Calculated properties

## CsTlCu2Br3Cl (P1, triclinic)
PBEsol results
hole effective mass mh* harmonically averaged over directions: 2.509 m₀
isotropic shear modulus μ (Hill approximation): 3.45 GPa
Hill-averaged Young's modulus: 9.21 GPa
largest normal-mode wavenumber at the simulation cell's Brillouin-zone center: 363.1 1/cm
alloy formation enthalpy from the I222 parent compounds CsTlCu2Cl4 and CsTlCu2Br4: -2.056 meV atom⁻¹
polycrystalline Poisson's ratio ν (Hill average): 0.335

## KAgO2 (Pmmm, orthorhombic)
vdW-DF-C09 results
remark: without LO-TO splitting
highest optical phonon frequency at Γ: 561 1/cm

## InGeTe3 (P-31m, trigonal)
r2SCAN+D3(BJ) results
remark: doubtful
average electron effective mass: 0.39 m₀

## MgGaP (P4/nmm, tetragonal)
r2SCAN results
E_f: -0.40 eV/atom

## Zr3Ti3Ge2As (P-62m, hexagonal), +2% (0001) biaxial strain, out-of-plane dimension fixed
HSE06 results
theoretical band gap: 0.00 eV

## FrNa2AsSe4 (I-42m, tetragonal)
r2SCAN+D3(BJ) results
average electron effective mass: 0.76 m₀

## ordered Ga0.75Al0.25P0.5Sb0.5 (Cmm2, orthorhombic), +1.5% [001] uniaxial strain
HSE06 results
atomic volume: 24.6 A^3/atom

## VAsP (C2/m, monoclinic)
r2SCAN0 results
remark: doubtful
theoretical band gap: 0.40 eV

## ordered Cs0.25Rb0.5K0.25H (P4/mmm, tetragonal), under biaxial strain of -1.5% in the (001) plane
HSE06 results
theoretical Eg^dir: 3.162 eV
E_strained − E_unstrained: 1.176 meV atom⁻¹
mean in-plane stress (negative in compression): -0.466 GPa

## SnZn4Se5 (I-4m2)
PBEsol results
remark: without LO-TO splitting
highest optical phonon frequency at Γ: 229 1/cm

## Y2Ag3 (I4/mmm, tetragonal), lattice parameters set to Sc2Ag3 values
PBEsol results
wavenumber of the lowest-lying optical phonon at the Brillouin zone centre (negative if imaginary): 106.4 1/cm

## NaCrTiS4 (Cm)
HLE17 results
theoretical band gap: 0.48 eV

## SnCdSeTe (Pmc21), on the lattice of SnGeSeTe
r2SCAN+rVV10 results
density of states within about 0.2 eV of the Fermi energy: 0.126 states/eV per atom

## CoPt2Ni (P2/m, monoclinic), under biaxial strain of +2.4% in the (001) plane
SevenNet-l3i5 (machine-learned potential) results
E_strained − E_unstrained: 17.75 meV atom⁻¹
mean in-plane stress (negative in compression): 8.127 GPa

## LaLuNSeF (C2/m, monoclinic)
PBEsol results
E_f: -2.34 eV/atom

## PbCd5Te6 (R3, rhombohedral)
PET-OMAD-S (machine-learned potential) results
atomic volume: 36.0 A^3/atom